compound  space group  method  remark  result
platinum scandium nitride PtSc$_{2}$N$_{2}$  I4/mmm, No. 139  r²SCAN  -  phonon-limited electrical resistivity at 300 K in the lowest-resistivity direction 7.16 μΩ cm; ρ$_{max}$/ρ$_{min}$ over crystal directions 6.13; r2SCAN electron-phonon resistivity at 77 K in the Ziman approximation 1.45 μΩ cm; phonon-limited temperature coefficient of resistivity α (r2SCAN, 300 K) 0.40 % per K; Drude relaxation time at 300 K (r2SCAN) 54.0 fs; plasma energy ħω_p (r2SCAN) 3.02 eV
Na$_{3}$(SeO$_{4}$)F  P$\bar{4}$3m, No. 215  r2SCAN, for one domain at 0 K  -  unsigned longitudinal piezoelectric modulus d in the c direction 0.0 pC/N
rubidium tin fluoride RbSn$_{2}$F$_{3}$  P$\bar{3}$m1, No. 164  r2SCAN+rVV10  -  V/N 20.2 Å3/atom
lutetium aluminum fluoride LuAlF$_{6}$  Pn$\bar{3}$, No. 201  r²SCAN  -  V/N 14.6 Å3/atom
tetragonal CsPb2Cl5  I4/mcm  r²SCAN  -  ε$_{inf}$ 3.79
sodium beryllium fluoroborate  R$\bar{3}$c, No. 167  r2SCAN+rVV10  -  lowest Γ-point optical vibrational wavenumber 29 cm-1; highest zone-centre vibrational frequency including the LO shift 1430 cm-1
potassium platinum telluride K$_{2}$PtTe$_{2}$  Immm, No. 71  DD-r2SCANH with spin-orbit coupling  -  E$_{g}$^dir − E$_{g}$ (DD-r2SCANH) 0.59 eV
K2NaBP2  Ibam  r²SCAN  without LO-TO splitting  ω$_{max}$(Γ) 607 cm-1